transition-state theory on optB88-vdW//r2SCAN+rVV10 gives the reaction [C6H7N]* + Ru(tmm)(CO)3 → [C6H7N]Ru(tmm)(CO)2* + CO (Ru(tmm)(CO)3 = tricarbonyl(trimethylenemethane)ruthenium) at a full inhibitor layer of aniline (bound by aniline → aniline*; 1.8 per nm²) on clean (111) surface of platinum (1.67 nm² cell, gas at 10 Pa) (remark: not checked against measurements; a spectator ligand has slipped on or left its metal; an unconfirmed saddle; with estimated vibrations) an Arrhenius activation energy referenced to the adsorbed state at 250 °C of 0.62 eV, a log k (base 10, k in s⁻¹) for the surface reaction from the adsorbed state at 250 °C of 5.7 and a log10 of the forward turnover frequency in s⁻¹ at 250 °C, neglecting the reverse reaction of -1.2.
transition-state theory on rev-vdW-DF2//r2SCAN+rVV10 predicts that the reaction Hf(OiPr)4 → C12H27HfO4* + H* (by C-H scission; Hf(OiPr)4 = tetraisopropoxohafnium) on clean (111) surface of copper (1.48 nm² cell, gas at 10 Pa) (remark: this method missed its lab check on sticking probabilities) has an Arrhenius activation energy referenced to the adsorbed state at 250 °C of 0.84 eV, a log k (base 10, k in s⁻¹) for the surface reaction from the adsorbed state at 250 °C of 4.3, a decadic logarithm of the reverse reaction rate constant, k in s⁻¹, at 250 °C of 9.9 and a log10 of the reaction probability at 250 °C of -2.4.
transition-state theory on optB88-vdW//r2SCAN+rVV10 gives the reaction O-H* + MoF6 → O-MoF5* + HF on aminated m-HfO<sub>2</sub>(001) slab carrying bridge-bonded NH<sub>2</sub> (3.8 nm⁻²) and bridge-bonded OH (3.8 nm⁻²) (1.06 nm² cell, gas at 10 Pa) (remark: r2SCAN+rVV10 missed its lab check on sticking probabilities; a lower path may exist; includes a surface proton's move; the slab has a lower form) an Arrhenius activation energy referenced to the adsorbed state at 250 °C of 0.71 eV and a log k (base 10, k in s⁻¹) for the surface reaction from the adsorbed state at 250 °C of 6.4.
transition-state theory on rev-vdW-DF2//r2SCAN+rVV10 predicts that the reaction Mo(CO)6 → Mo(CO)5* + CO at a full inhibitor layer of (dimethylamino)dimethyl(octyl)silane (bound by SiMe2(nOct)(NMe2) + H* → SiC10H23* + C2H7N; 2.8 per nm²), less one molecule per cell, on amorphous SiO<sub>2</sub> with 4.1 OH per 100 Å² of surface (1.45 nm² cell, gas at 10 Pa) (remark: not checked against measurements; one patch of a glass that a learned potential made; the reference layer relaxed to a lower form; the slab has a lower form; with estimated vibrations) has an Arrhenius activation energy referenced to the adsorbed state at 250 °C of 1.58 eV, a log k (base 10, k in s⁻¹) for the surface reaction from the adsorbed state at 250 °C of -3.3, a decadic logarithm of the reverse reaction rate constant, k in s⁻¹, at 250 °C of 5.8 and a log10 of the reaction probability at 250 °C of -16.3.
transition-state theory on r2SCAN+rVV10 predicts that the reaction Ge-H* + Si2H6 → Ge-SiH2(SiH3)* + H2 on H-terminated Ge(100)-(2×1), one H per surface dimer atom (1.28 nm² cell, gas at 10 Pa) (remark: this method missed its lab check on sticking probabilities; other bonds change too) has an Arrhenius activation energy referenced to the adsorbed state at 250 °C of 1.82 eV, a log10 of the prefactor of the reaction from the adsorbed state in s⁻¹ at 250 °C of 13.2, a log k (base 10, k in s⁻¹) for the surface reaction from the adsorbed state at 250 °C of -4.4, a decadic logarithm of the reverse reaction rate constant, k in s⁻¹, at 250 °C of -8.0 and a log10 of the reaction probability at 250 °C of -17.3.
transition-state theory on r2SCAN+rVV10 gives the reaction Ru(acac)3 → C15H20O6Ru* + H* (by C-H scission; Ru(acac)3 = tris(acetylacetonato)ruthenium) at a full inhibitor layer of acetic acid (bound by AcOH → C2H3O2* + ½ H2; 7.6 per nm²), less one molecule per cell, on bare Ru(0001) (1.57 nm² cell, gas at 10 Pa) (remark: not checked against measurements; with estimated vibrations) an Arrhenius activation energy referenced to the adsorbed state at 250 °C of 1.08 eV, a log10 of the prefactor of the reaction from the adsorbed state in s⁻¹ at 250 °C of 9.0, a log k (base 10, k in s⁻¹) for the surface reaction from the adsorbed state at 250 °C of -1.4, a decadic logarithm of the reverse reaction rate constant, k in s⁻¹, at 250 °C of 8.0 and a log10 of the reaction probability at 250 °C of -11.2.
transition-state theory on rev-vdW-DF2//r2SCAN+rVV10 gives the reaction C6H6N* + NH3 → aniline + NH2* at a full inhibitor layer of aniline (bound by aniline → C6H6N* + ½ H2; 2.7 per nm²) on clean (110) surface of tungsten (1.48 nm² cell, gas at 10 Pa) (remark: r2SCAN+rVV10 missed its lab check on layers' densities and losses; includes a rearrangement of the surface) an Arrhenius activation energy referenced to the adsorbed state at 250 °C of 0.59 eV and a log k (base 10, k in s⁻¹) for the surface reaction from the adsorbed state at 250 °C of 7.0.
transition-state theory on r2SCAN+rVV10 gives the reaction O-H* + Mo(cht)(CO)3 → O-Mo(CO)3(cht·H)* (Mo(cht)(CO)3 = tricarbonyl(cycloheptatriene)molybdenum) on hydroxylated monoclinic ZrO<sub>2</sub> (-111) surface with a bridging OH density of 4.5 nm⁻² (1.33 nm² cell, gas at 10 Pa) (remark: this method missed its lab check on sticking probabilities; a lower, reacted state exists; includes a rearrangement of the surface) an Arrhenius activation energy referenced to the adsorbed state at 250 °C of 0.57 eV, a log10 of the prefactor of the reaction from the adsorbed state in s⁻¹ at 250 °C of 12.3, a log k (base 10, k in s⁻¹) for the surface reaction from the adsorbed state at 250 °C of 6.8 and a log10 of the forward turnover frequency in s⁻¹ at 250 °C, neglecting the reverse reaction of 2.2.